{"compound": "gaseous Au(PF3)", "system": "name: (trifluorophosphine)gold", "method": "ωB97M-V//ωB97X-D3(BJ)", "Au 6s contribution to the orbital occupied by the extra electron at the optimized anion geometry [%]": 72, "P 3p contribution to the orbital occupied by the extra electron at the optimized anion geometry [%]": 11, "P 3s contribution to the orbital occupied by the extra electron at the optimized anion geometry [%]": 7, "F 2p contribution to the orbital occupied by the extra electron at the optimized anion geometry [%]": 5, "√⟨r²⟩ of the excess-electron orbital at the anion's equilibrium structure [Å]": 2.1}
{"compound": "gaseous AuMe", "system": "name: methylgold", "method": "ωB97M-V//ωB97X-D3(BJ)", "Au 6s contribution to the orbital occupied by the extra electron at the optimized anion geometry [%]": 45, "C 2p contribution to the orbital occupied by the extra electron at the optimized anion geometry [%]": 21, "Au 5d contribution to the orbital occupied by the extra electron at the optimized anion geometry [%]": 7, "C 2s contribution to the orbital occupied by the extra electron at the optimized anion geometry [%]": 5, "added-electron orbital character not attributable to occupied free-atom shells (geometry-optimized anion) [%]": 22, "√⟨r²⟩ of the excess-electron orbital at the anion's equilibrium structure [Å]": 2.6}